First-principles data

1. m-ZrO2, O_i defect, charge +1, spin 1/2, about C1 symmetry, nucleus: O with 1 O at 1.36 Å and 3 Zr at 2.19 to 2.79 Å, part of the defect and with the most spin: HSE06 (remark: this charge is never the stable one; the sign means little, as η is near 1) quadrupole coupling eQVzz/h of ¹⁷O 14.6 MHz, field-gradient asymmetry η 0.92
2. a-Si3N4 surface bearing 4.3 NH2 groups and 4.3 NH groups per nm², reaction AlH3(NMe3) → AlH3* + NMe3 (AlH3(NMe3) = trihydrido(trimethylamine)aluminium), 1.16 nm² cell, gas at 10 Pa: transition-state theory on optB88-vdW//r²SCAN+rVV10 (remark: not checked against measurements; its edge-sharing tetrahedra may be unusually reactive; one patch of a glass that a learned potential made; the slab has a lower form) Arrhenius activation energy of desorption of the gaseous product (250 °C) 0.56 eV, log10 of the rate constant of desorption of the gaseous product in s⁻¹ (250 °C) 10.4
3. alpha-quartz SiO2 [P3221], F on O's site next to interstitial H, charge +1, spin 1/2, about C1 symmetry, nucleus: O with 2 Si at 1.59 to 1.64 Å, 2.34 Å from the atom with the most spin: r²SCAN on HSE06 geometries (remark: this charge is never the stable one) quadrupole coupling eQVzz/h of ¹⁷O -4.99 MHz, net spin on the atom (in its Voronoi cell) 0.056 electrons
4. Mo thermal ALD on Mo(110) with a Mo(toluene)2–O3 pulse sequence, doses: 10 Pa for 2 s then 100 Pa for 10 s, with 5 s purges: a mean-field microkinetic model on r²SCAN+rVV10//rev-vdW-DF2 (worse than guessing on published processes) (remark: this model missed its lab check; depends on steps whose barriers are unknown; the model has no sink for the precursor's carbon, so any that stays limits growth; saturation is unsure, as dense layers rebuild the surface; no growth of Mo, with solid MoO2 favoured; that may be false, as this functional puts deposition too far uphill; the lack of growth may be false, as a ligand can't leave in the model) net Mo growth per cycle (100 °C) 0.00 atoms/nm², net Mo growth per cycle (200 °C) 0.00 atoms/nm², net Mo growth per cycle (300 °C) 0.00 atoms/nm²
5. hydrogenated amorphous silicon carbide (SiC:H) with 42% H (modelled as Si40C44H60), reaction Si-Si + H2O → Si-OH + H-Si of one molecule with one Si-Si bond, at the bond with the lowest transition state found: PBE0-D3(BJ) on r²SCAN+rVV10 geometries (remark: barely checked against measurements; the glass is a bond-switching model; probably about 0.2 eV too low, to judge by coupled cluster on molecules) activation barrier (from the molecule's lowest state beside the bond) 1.79 eV
6. monoclinic HfO2 [P21/c], Si_Hf–V_O pair, charge 0, at a 3-fold site of O, C1 symmetry, atom: the defect's Si, with 3 O as neighbours: HSE06 at r²SCAN's lattice single-atom (Einstein) wavenumber (stiffest axis, with all other atoms held) 493 cm-1
7. a-InGaZnO (In:Ga:Zn = 1:1:2), O atom (bonded to 1 Ga and 2 Zn; 3.11 Å from the defect) at an O vacancy (charge 0; the missing O was bonded to 1 In, 1 Ga and 2 Zn; nearest metals Zn at 1.8 Å, Ga at 2.1 Å, In at 2.5 Å, Zn at 2.6 Å and Zn at 2.9 Å): r2SCAN (remark: not checked against measurements; a learned potential made the glass; with the core hole its sign may differ) initial-state O 1s binding-energy shift (relative to its element's mean in the defect-free film) -0.41 eV, initial-state O 1s binding-energy shift (relative to the same atom without the defect) -0.21 eV
8. the reaction CH3N(CH3)CH2C(CH2)O* → CH3N(CH3)CHC(CH2)O* + H* on Ni-terminated δ-Ni2Si(100) (axes b < a < c): optB88-vdW//rev-vdW-DF2 (remark: not checked against measurements) reaction energy (each species adsorbed separately) 0.50 eV
9. non-crystalline InGaZnO4, Zn atom (bonded to 4 O at 1.93 to 2.05 Å), defect-free, quenched sample 7: r2SCAN (remark: such values missed their lab check; a learned potential made the glass) quadrupole coupling C_Q of ⁶⁷Zn 28.4 MHz, field-gradient asymmetry η 0.24
10. gas-phase oxidative-addition reaction [Ir(acac)(CO)2] + CH4 → [IrH(acac)(CH3)(CO)2], acac: acetylacetonate: ωB97M-V//ωB97X-D3(BJ) (remark: this method missed its lab check on activation energies) activation enthalpy at 298 K (from separated reactants, singlet path) 163.8 kJ/mol
11. Ag [Fm-3m], W_Ag at the (111) CTB: r2SCAN Bader charge of W (on the site nearest the fault plane) 0.59 e, distance from W to its nearest atom (on the site nearest the fault plane) 2.89 Å, Bader charge of W (far from the fault) 0.60 e, distance from W to its nearest atom (far from the fault) 2.889 Å, relaxation volume (far from the fault) -0.7 Å³
12. the gas-phase ion-pair formation e⁻ + MnI(CO)5 → Mn(CO)5⁺ + I⁻ + e⁻: ωB97M-V//ωB97X-D3(BJ) (remark: not checked against measurements; far from the other functionals) thermochemical threshold energy at 0 K 6.53 eV
13. bare C54-TiSi2(001), surface Si atom (bonded to Ti, and to 2 O of the adsorbate; 0.7 Å above the adsorbate-free surface's top heavy atom) beside reacted RuO4 (split into O3Ru (on Si and Ti) and O (on Si and Ti)), coverage 0.64 per nm²: r²SCAN ΔSCF on r²SCAN+rVV10 geometries (remark: its lab check passed, but had no case like this; the thin slab distorts; the surface is metastable, as it has a lower form; other products may be lower) core-level Si 2p3/2 binding energy (from the Fermi level, calibrated to one measured line) 100.27 eV, core-level Si 2p3/2 binding-energy shift (relative to the substrate's own line) 1.29 eV, initial-state part of the Si 2p3/2 shift (relative to the substrate's own line) 0.93 eV, final-state (screening) part of the Si 2p3/2 shift (relative to the substrate's own line) 0.36 eV
14. Cu2O(100) surface bearing 5.6 bridging OH groups per nm², representing the native oxide of copper, reaction C6H11O* + H2O → C6H12O + OH* at a full inhibitor layer of 3-hexyne (bound by hexyne + H* → C6H11*; 2.8 per nm²), 1.43 nm² cell: rev-vdW-DF2//r²SCAN+rVV10 (remark: r2SCAN+rVV10 missed its lab check on layers' densities and losses; the adsorbed and transition states count from slightly different forms of the surface; the reference surface relaxed to a lower form) activation barrier (from the adsorbed state) 0.89 eV
15. cyclic C(C(C)2)CCC(CH3)(O)CHCH adsorbed on Ru(10-11): rev-vdW-DF2 shortest bond from adsorbate C to surface Ru 1.92 Å, shortest bond from adsorbate O to surface Ru 2.06 Å, longest C-C bond length within the adsorbate 1.54 Å, C-O bond length within the adsorbate 1.46 Å
16. interstitial Cl in amorphous In-Zn oxide (In:Zn = 5:1), Fermi level at the conduction band minimum, against ½Cl2: r2SCAN (remark: a learned potential made the glass; not checked against measurements) standard deviation over sites of the formation energy (charge -1) 0.45 eV